{"formula": "TiPtS4", "sg": "P-3m1", "case": "N substituting for S (next to 3 Ti), 1 in 16", "xc": "rev-vdW-DF2", "substitution energy [eV]": 1.16}
{"formula": "Ag2HgGeSTe3", "sg": "Cm", "case": "bromine incorporated on the sulfur sublattice, substituted fraction x = 1/4", "xc": "DFT-r2SCAN", "substitution energy [eV]": 0.18}
{"formula": "AgCuCdSiTe4", "sg": "I-4", "case": "gold incorporated on the cadmium sublattice, substituted fraction x = 1/5", "xc": "DFT-PBEsol", "substitution energy [eV]": 0.78}
{"formula": "enargite-type copper selenophosphate", "case": "silicon incorporated on the phosphorus sublattice, substituted fraction x = 1/4", "xc": "DFT-HSE06", "remark": "doubtful: it includes the strain energy of another functional's geometry", "substitution energy [eV]": -0.80}
{"formula": "intermetallic Y5Zn2Bi", "sg": "I4/mcm", "case": "indium incorporated on the zinc sublattice, substituted fraction x = 1/8", "xc": "DFT-PBEsol", "substitution energy [eV]": -0.35}
{"formula": "intermetallic YGaAl2", "sg": "P4/mmm", "case": "lead incorporated on the aluminum sublattice, substituted fraction x = 1/16", "xc": "r2SCAN+SOC", "remark": "doubtful: it includes the strain energy of another functional's geometry", "substitution energy [eV]": 0.53}
{"formula": "Pd8In2Bi", "sg": "Cmmm", "case": "Cd substituting for In, 1 in 6", "xc": "PET-MAD-S 1.6 (machine-learned potential)", "substitution energy [eV]": 0.69}
{"formula": "zinc-blende ZnSe", "sg": "F-43m", "case": "germanium incorporated on the selenium sublattice, substituted fraction x = 1/16", "xc": "DFT-PBEsol", "remark": "doubtful", "substitution energy [eV]": 3.73}
{"formula": "zircon-type LuVO4", "sg": "I41/amd", "case": "Ir substituting for V, 1 in 6", "xc": "DFT-r2SCAN", "substitution energy [eV]": 9.06}
{"formula": "Cu2AlBSe4", "sg": "I-4", "case": "nickel incorporated on the boron sublattice, substituted fraction x = 1/4", "xc": "DFT-r2SCAN", "substitution energy [eV]": -0.07}
{"formula": "SrCu2Al3", "sg": "Cmcm", "case": "Ga substituting for Al (7-fold site), 1 in 12", "xc": "DFT-r2SCAN", "substitution energy [eV]": -0.09}
{"formula": "AuSb4Te7", "sg": "P-3m1", "case": "Sn substituting for Sb (site 2 of 2), 1 in 12", "xc": "PET-MAD-S 1.6 (machine-learned potential)", "remark": "doubtful: it includes the strain energy of another functional's geometry", "substitution energy [eV]": -0.25}
{"formula": "cubic zirconium nitride", "case": "calcium incorporated on the zirconium sublattice, substituted fraction x = 1/27", "xc": "DFT-HSE06", "remark": "doubtful", "substitution energy [eV]": 1.22}
{"formula": "intermetallic ZrNbW4", "sg": "F-43m", "case": "hafnium incorporated on the tungsten sublattice, substituted fraction x = 1/16", "xc": "DFT-r2SCAN", "substitution energy [eV]": 0.33}
{"formula": "Ca2PdCuP2 (calcium palladium copper phosphide)", "sg": "P-6m2", "case": "platinum incorporated on the palladium sublattice, substituted fraction x = 1/4", "xc": "DFT-HSE06", "remark": "doubtful: it includes the strain energy of another functional's geometry", "substitution energy [eV]": -0.28}
{"formula": "Cu3NbS3Se", "sg": "R3m", "case": "arsenic incorporated on the selenium sublattice, substituted fraction x = 1/4", "xc": "r2SCAN+D3(BJ)+SOC", "substitution energy [eV]": 1.85}
{"formula": "MoN", "sg": "P63/mmc", "case": "Ge substituting for Mo (site 1 of 2), 1 in 16", "xc": "r2SCAN+SOC", "remark": "doubtful: it includes the strain energy of another functional's geometry", "substitution energy [eV]": 3.27}
{"formula": "intermetallic Hf3Ru4Al", "sg": "R-3m", "case": "tungsten incorporated on the hafnium sublattice (14-fold site), substituted fraction x = 1/12", "xc": "r2SCAN+D3(BJ)+SOC", "remark": "doubtful: it includes the strain energy of another functional's geometry", "substitution energy [eV]": 1.28}
{"formula": "double perovskite Ba2ScSbO6", "case": "bismuth incorporated on the antimony sublattice, substituted fraction x = 1/4", "xc": "MACE-MPA-0 (machine-learned potential)", "substitution energy [eV]": 2.70}
{"formula": "V2Se3 (vanadium selenide)", "sg": "Cm", "case": "titanium incorporated on the vanadium sublattice (site 2 of 3), substituted fraction x = 1/12", "xc": "DFT-r2SCAN", "remark": "doubtful: the cells may be in different spin or electronic states, so their differences needn't come from the stated change", "substitution energy [eV]": -5.99}
{"formula": "PdSnF6 (palladium tin fluoride)", "sg": "P-31c", "case": "chromium incorporated on the palladium sublattice, substituted fraction x = 1/6", "xc": "optB88-vdW", "remark": "doubtful: it includes the strain energy of another functional's geometry", "substitution energy [eV]": -5.65}
{"formula": "In2GaAl5As8 (indium gallium aluminum arsenide)", "sg": "Pm", "case": "germanium incorporated on the aluminum sublattice (site 5 of 5), substituted fraction x = 1/10", "xc": "DFT-PBEsol", "substitution energy [eV]": 1.45}
{"formula": "intermetallic Co2Ag2Cu3", "sg": "Cm", "case": "gold incorporated on the silver sublattice (next to 4 Ag, 5 Co and 3 Cu), substituted fraction x = 1/10", "xc": "DFT-r2SCAN", "substitution energy [eV]": -0.45}
{"formula": "hafnium(IV) nitride", "sg": "C2/m", "case": "lutetium incorporated on the hafnium sublattice (site 2 of 2), substituted fraction x = 1/12", "xc": "DFT (LDA)", "remark": "doubtful: it includes the strain energy of another functional's geometry", "substitution energy [eV]": 1.95}